Calculated properties

Within HSE06, K₂Sb₂STe₂Se in P1, #1 is found to have an avg. distance from Te to its 2 NNs of 2.949 angstrom.
Ga2Te3 in Cc was studied in HSE06, where its avg. distance from Te to its 2 NNs equals 2.633 angstrom.